Calculated properties

## Ru-Co compound Ru7Co (space group P4/mmm, no. 123), +1.6% uniaxial strain along [001]
GFN1-xTB (tight binding) results
E(ε) − E(0): 3.021 meV atom⁻¹
uniaxial stress (tension positive): 3.936 GPa

## Si11C (space group Pm, no. 6), +1% biaxial strain in the (001) plane, other dimensions held
MACE-MPA-0 (machine-learned potential) results
E(ε) − E(0): 2.238 meV atom⁻¹
mean in-plane stress (negative in compression): 1.875 GPa

## Pb4Sn2S4TeSe (space group Amm2), +0.5% biaxial strain in the (001) plane
SevenNet-0 (machine-learned potential) results
E(ε) − E(0): 0.276 meV atom⁻¹
mean in-plane stress (negative in compression): 0.306 GPa

## tsumoite (BiTe), +4.5% shear strain between [0001] and [1-100]
PBE+D4 results
E(ε) − E(0): 8.766 meV atom⁻¹
shear component of the stress tensor: 1.888 GPa

## RbC8 (space group P6/mmm), +1% uniaxial strain along [0001]
SevenNet-l3i5 (machine-learned potential) results
E(ε) − E(0): 0.131 meV atom⁻¹
uniaxial stress (tension positive): 0.298 GPa

## cadmium chloride (CdCl2) (space group R-3m, no. 166), +1% biaxial strain in the (0001) plane
PBE+D3 results
E(ε) − E(0): 0.803 meV atom⁻¹
mean in-plane stress (negative in compression): 0.661 GPa

## wurtzite SiGe, -3.6% uniaxial strain along [0001], other dimensions held
DFT-PBE results
E(ε) − E(0): 16.96 meV atom⁻¹
uniaxial stress (tension positive): -7.057 GPa

## chalcopyrite CuGaSe2 (space group I-42d), +3% biaxial strain in the (001) plane, other dimensions held
DFT-PBE results
E(ε) − E(0): 15.50 meV atom⁻¹
mean in-plane stress (negative in compression): 3.424 GPa

## Si4C3Ge (space group Amm2), +2% uniaxial strain along [001]
PET-OMat-S (machine-learned potential) results
E(ε) − E(0): 3.493 meV atom⁻¹
uniaxial stress (tension positive): 4.353 GPa

## SnGe (space group P3m1), +2.4% biaxial strain in the (0001) plane
PET-OMat-S (machine-learned potential) results
E(ε) − E(0): 10.25 meV atom⁻¹
mean in-plane stress (negative in compression): 2.155 GPa

## TiMoCN (space group P3m1, no. 156), -1% uniaxial strain along [0001]
SevenNet-l3i5 (machine-learned potential) results
E(ε) − E(0): 1.589 meV atom⁻¹
uniaxial stress (tension positive): -4.883 GPa

## magnesium zinc oxide (MgZn4O5) (space group Imm2, no. 44), +2.4% uniaxial strain along [010], other dimensions held
PET-MAD-S 1.6 (machine-learned potential) results
E(ε) − E(0): 4.610 meV atom⁻¹
uniaxial stress (tension positive): 5.119 GPa

## scandium gallium nitride (Sc3GaN4) (space group R-3m, no. 166), +0.75% uniaxial strain along [11-20]
DFT-PBEsol results
E(ε) − E(0): 0.586 meV atom⁻¹
uniaxial stress (tension positive): 2.459 GPa

## hafnium tungsten oxide (HfWO5) (space group Pm, no. 6), -2% biaxial strain in the (010) plane
PET-OMat-S (machine-learned potential) results
E(ε) − E(0): 14.91 meV atom⁻¹
mean in-plane stress (negative in compression): -8.587 GPa

## kesterite Cu2ZnSnSe4 (space group I-4, no. 82), +1.5% biaxial strain in the (001) plane, other dimensions held
PET-OMAD-S+D3(BJ) (machine-learned potential) results
E(ε) − E(0): 4.378 meV atom⁻¹
mean in-plane stress (negative in compression): 2.069 GPa

## wurtzite InSb, +2% biaxial strain in the (10-10) plane, other dimensions held
PET-MAD-S 1.6 (machine-learned potential) results
E(ε) − E(0): 8.831 meV atom⁻¹
mean in-plane stress (negative in compression): 1.921 GPa

## lead cadmium telluride (Pb3CdTe4) (space group Imma, no. 74), -0.8% biaxial strain in the (100) plane
GFN1-xTB (tight binding) results
E(ε) − E(0): 2.574 meV atom⁻¹
mean in-plane stress (negative in compression): -1.878 GPa

## hafnium vanadium selenide (Hf2VSe6), two-dimensional (2D) nanosheet, -1.2% biaxial strain in its plane
MACE-MPA-0 (machine-learned potential) results
E(ε) − E(0): 2.379 meV atom⁻¹
mean in-plane 2D stress (positive = tensile): -0.841 N/m

## silver cadmium aluminum sulfide (AgCd2AlS4) (space group Pmn2_1, no. 31), +3% biaxial strain in the (001) plane
DFT-PBEsol results
E(ε) − E(0): 12.14 meV atom⁻¹
mean in-plane stress (negative in compression): 2.923 GPa

## BaPbHf2O6 (space group P4/mmm), +3.6% shear strain between [100] and [001]
DFT-PBEsol results
E(ε) − E(0): 4.562 meV atom⁻¹
shear component of the stress tensor: 2.894 GPa

## GaVS2Se2 (space group P-4m2, no. 115), -4.5% biaxial strain in the (001) plane, other dimensions held
PBE+D3(BJ) results
remark: doubtful
E(ε) − E(0): 26.19 meV atom⁻¹

## Mn2CoO3 (space group Immm), -2.4% biaxial strain in the (001) plane
rigid-ion Morse (force field) results
E(ε) − E(0): 10.77 meV atom⁻¹
mean in-plane stress (negative in compression): -7.065 GPa

## Si4Ge3C (space group P-43m), +1% biaxial strain in the (111) plane
PET-OMat-S (machine-learned potential) results
E(ε) − E(0): 2.307 meV atom⁻¹
mean in-plane stress (negative in compression): 1.857 GPa

## niobium phosphide (NbP) (space group I4_1md, no. 109), -3% biaxial strain in the (110) plane, other dimensions held
DFT-PBEsol results
E(ε) − E(0): 48.84 meV atom⁻¹
mean in-plane stress (negative in compression): -17.67 GPa